{"formula": "ZnTiWO6", "sg": "Cm, #8", "case": "uniaxial [100] strain of +2%, laterally clamped", "xc": "DFT (LDA)", "remark": "doubtful", "electron effective mass [m_e]": 1.56}
{"formula": "NaGaSeTe", "sg": "P-6m2, #187", "xc": "DFT (LDA)", "volume [Å³/atom]": 29.0}
{"formula": "bulk Janus 3R-MoSSe", "xc": "LDA (VWN)", "computed min. direct gap [eV]": 1.643}
{"formula": "SrCu2O2", "sg": "I4_1/amd, #141", "xc": "mBJ", "computed min. direct gap [eV]": 2.063, "measured": "band gap = 3.3 eV (tetragonal, direct)"}
{"formula": "InBNP", "sg": "P3m1, #156", "xc": "PET-MAD-S 1.6+D3(BJ) (machine-learned potential)", "E_f [eV/atom]": -0.28}
{"formula": "Ba2ZrSnO6", "sg": "P4/mmm", "case": "+0.5% uniaxial strain along [100]", "xc": "WC", "reciprocal of the direction-averaged inverse hole effective mass [m_e]": 1.361, "E_strain [meV per atom]": 0.300, "axial stress under uniaxial loading (tensile positive) [GPa]": 1.304}
{"formula": "Ti2RhAl", "sg": "P4/mmm, #123", "xc": "LAK", "remark": "doubtful: it includes the strain energy of another functional's geometry", "E_f [eV/atom]": -0.55}
{"formula": "rhombohedral perovskite BiAlO3", "case": "initial space group R3c", "xc": "DFT-PBEsol", "E_f [eV/atom]": -2.21}
{"formula": "CdBrI", "sg": "P-4m2, #115", "xc": "DFT (LDA)", "c33 [GPa]": 22.47, "c44 [GPa]": 8.42}
{"formula": "RuCoPd2Si8", "sg": "P4mm, #99", "case": "(001) plane strained biaxially by -1.5%", "xc": "DFT-PBEsol", "out-of-plane strain ε⊥ for the (001) orientation [%]": 2.321}
{"formula": "CsBiMo2O8", "sg": "P-3m1, #164", "xc": "DFT-r2SCAN", "electron effective mass [m_e]": 1.56}
{"formula": "K4ZnHgCl8", "sg": "Pm", "xc": "r2SCAN+rVV10", "remark": "doubtful: it includes the strain energy of another functional's geometry", "E_f [eV/atom]": -1.78}
{"formula": "MgSiPAs", "sg": "R3m", "case": "-3% biaxial strain in the (0001) plane", "xc": "DFT-PBEsol", "lattice parameter a [angstrom]": 3.777, "cell parameter along the c axis [angstrom]": 20.64, "mass per unit volume [g cm⁻³]": 3.091, "average distance from each atom to its closest neighbor [angstrom]": 2.331, "shortest center-to-vertex distance in the P coordination polyhedron [angstrom]": 2.354, "longest P bond length in the first coordination shell [angstrom]": 2.573}
{"formula": "PbZnSSe", "sg": "R3m, #160", "case": "in the PbCdSSe lattice", "xc": "PBEsol0", "computed min. direct gap [eV]": 2.643}
{"formula": "Fe3CoB4", "sg": "Imm2, #44", "xc": "DFT-PBE", "longest B bond length in the first coordination shell [angstrom]": 1.801}
{"formula": "KScNb2O6", "sg": "I-42m, #121", "xc": "MACE-MPA-0 (machine-learned potential)", "E_f [eV/atom]": -2.64}
{"formula": "β-NaFeO2-type MgSiN2", "xc": "PBE0@PBE", "computed band gap [eV]": 6.04, "measured": "band gap = 5.6 eV (X-ray emission and absorption)"}
{"formula": "Zn2SSe", "sg": "P3m1, #156", "case": "(0001) plane strained biaxially by +3%", "xc": "DFT-PBE", "E_strain [meV per atom]": 14.59, "average in-plane stress (tensile positive) [GPa]": 3.495}
{"formula": "ThV2H2", "sg": "P6/mmm, #191", "xc": "DFT-PBEsol", "c33 [GPa]": 155.2, "c44 [GPa]": 46.34, "Voigt-Reuss-Hill Poisson ratio ν_VRH": 0.376, "polycrystalline P-wave velocity [km/s]": 4.340, "S-wave velocity of the polycrystalline material [km/s]": 1.932, "θD from the mean sound velocity [K]": 281.2}
{"formula": "PbSi2C3", "sg": "I-4m2, #119", "xc": "DFT-PBE", "E_f [eV/atom]": 0.45}
{"formula": "In2Ga3Sb5", "sg": "R3m, #160", "xc": "PW91", "E_f [eV/atom]": -0.14}
{"formula": "SnSiO4", "sg": "P63mc", "xc": "DFT-PBEsol", "remark": "doubtful", "reciprocal of the direction-averaged inverse hole effective mass [m_e]": 2.758}
{"formula": "AlCu", "sg": "R-3m", "case": "+1% biaxial strain in the (10-10) plane", "xc": "CHGNet 0.3.0 (machine-learned potential)", "E_strain [meV per atom]": 1.252, "average in-plane stress (tensile positive) [GPa]": 1.329}
{"formula": "InGaSSe", "case": "2D sheet, -0.5% equibiaxial in-plane strain", "xc": "DFT-PBEsol", "reciprocal of the direction-averaged inverse hole effective mass [m_e]": 0.272, "E_strain [meV per atom]": 0.521, "average in-plane stress σ2D (+ tensile, − compressive) [N/m]": -0.429}